DFT results

| Crystal | Space group | Case | Functional | Result |
|---|---|---|---|---|
| Ca12Al8Sb15As | Pm, #6 | - | r²SCAN with the gap of HSE06, with independent particles | extinction coefficient k of the film at 365 nm 2.46; Re(ñ) of the film at 365 nm 4.03 |
| LiPdH2 | P4/mmm | - | r²SCAN, harmonic | r2SCAN-calculated lowest optical vibrational frequency at Γ (minus sign for imaginary modes) -67 cm^-1; r2SCAN frequency of the highest-lying Γ phonon before the LO-TO correction 1174 cm^-1; r2SCAN minimum phonon frequency ω_min over cell-doubling modes (< 0 if imaginary) -506 cm^-1; largest-magnitude imaginary frequency in the r2SCAN phonon spectrum (shown as negative, 0 if none) -506 cm^-1; highest lattice vibrational frequency from the r2SCAN meta-GGA 1174 cm^-1 |
| NaLi11Ag6BiSb5 | Pmm2, #25 | - | r²SCAN | formation energy from the elements -0.47 eV per atom |
| LiAgSn2Si3As6 | I222, #23 | temperature: 300 | r²SCAN+rVV10 | r2SCAN Boltzmann-transport lattice thermal conductivity κl along the best-conducting direction at room temperature 2.00 W/(m K); isotopically pure average lattice thermal conductivity at room temperature (r2SCAN, BTE) 1.90 W/(m K); r2SCAN BTE 4ph share of heat-carrying phonon scattering at room temperature 7.8 %; phonon MFP at 50% of cumulative κL at room temperature from the Boltzmann transport equation with r2SCAN 66.9 nm; κL along a at room temperature (BTE, r2SCAN) 2.00 W/(m K); κL along b at room temperature (r2SCAN, phonon BTE) 1.78 W/(m K) |
| PbSn3As4 | Cmmm, #65 | spin-orbit: if heavy | Ziman's formula (on r²SCAN's electron-phonon coupling, with PBEsol's spin-orbit correction) | temperature coefficient of the phonon-limited resistivity at room temperature (r2SCAN, with any spin-orbit correction) 0.348 % per K |
| Pd2TiO6 | P4_2/mnm, #136 | (100) slab | r²SCAN | γ_surf 1.55 J m-2 |
| MgAl(BO3)(CO3) | R3, #146 | - | r²SCAN+rVV10 | net spin moment 0.00 Bohr magnetons per atom |
| TiTa | P4/nmm, #129 | - | r²SCAN | formation energy from the elements 0.07 eV per atom |
| Sc3SeS3 | I4132 | - | r²SCAN | majority-minus-minority spin polarisation of the current 0.00 %; minimum plasma frequency over all directions 2.53 eV; max. eigenvalue of the ωp tensor 2.53 eV; resistivity–mean free path product 30.1 10⁻¹⁶ Ω m²; ρ0λ along the optimal transport axis 30.1 10⁻¹⁶ Ω m²; ρλ along the worst axis 30.1 10⁻¹⁶ Ω m² |
| Ag2InGaTe2Se2 | Pc | - | r²SCAN | V/N 29.4 Å3/atom |
| CdSbAs | I2_12_12_1, #24 | - | r²SCAN+rVV10 | formation energy from the elements -0.09 eV per atom |
| LiTi2CO2 | P-3m1, #164 | (01-13) slab | r²SCAN | γ_surf 1.24 J m-2 |
| Ho2Mg3Ga6Al9 | R-3m | - | r²SCAN, from the optical spectrum | conduction-electron plasma energy 5.47 eV |
| Na4AuO | Cmcm, #63 | - | optB86b-vdW | interlayer sliding barrier 2.74 meV/Å^2; energy barrier for interlayer sliding at the more resistant gap if two exist 2.74 meV/Å^2 |
| CsTlBa2V2O8 | P2_1, #4 | temperature: 300, mass of: Tl, mass: 132.9 | Boltzmann equation in r²SCAN, with Tl's mass set to 132.9 | wave-like tunneling fraction of the lattice thermal conductivity at room temperature from the Boltzmann transport equation in r2SCAN with the mass of one element altered 49.84 %; 4-phonon to total scattering rate ratio τ_4ph⁻¹/τ_tot⁻¹ for heat-carrying modes with one element's mass rescaled (phonon BTE, r2SCAN, 300 K) 25.6 %; Λ50 at room temperature (phonon BTE, r2SCAN, mass of one element changed) 4.0 nm; κL along a at room temperature (BTE, r2SCAN, one element's mass modified) 0.62 W/(m K); b-axis lattice thermal conductivity at room temperature (BTE, r2SCAN) with the atomic mass of one element changed 0.52 W/(m K); phonon thermal conductivity in the c direction at room temperature from the BTE with r2SCAN force constants and one element assigned a different mass 0.54 W/(m K) |
| Al6As4O15 | C2/c | - | r²SCAN | V/N 12.9 Å3/atom |
| PtSnSe | Pca2_1, #29 | - | HSE06, on the structure from r²SCAN+rVV10, of the electrons alone, at long wavelengths | optical birefringence from the HSE06 hybrid functional 0.087; refractive index from the HSE06 hybrid functional 4.299 |
| Hg2TaNbO6 | P1, #1 | - | r²SCAN with independent particles and HSE06's gap, at 589 nm | birefringence Δn at 589 nm for a photon energy below the direct gap 0.428; index of refraction at λ = 589 nm (if hν is below the direct bandgap) 2.16 |
| NdNiGe3 | Cmmm, #65 | (131) slab, non-spin-polarized | r²SCAN | γ_surf 1.07 J m-2 |
| Ca2C12HF | P-6m2, #187 | - | r²SCAN | formation energy from the elements -0.43 eV per atom |
| Pd5Cu2In2 | P4/mmm, #123 | (301) slab | r²SCAN | γ_surf 1.24 J m-2 |
| Y4CoSc3W4O24 | P1, #1 | (1-10) slab | r²SCAN+rVV10 | γ_surf 1.46 J m-2 |
| Mg4Si6O6N6Te | P-43m, #215 | - | r²SCAN | formation energy from the elements -1.99 eV per atom |
| Sc23VO32 | P4/mmm | - | r²SCAN | rigidity modulus 121 GPa; tensile modulus 300 GPa |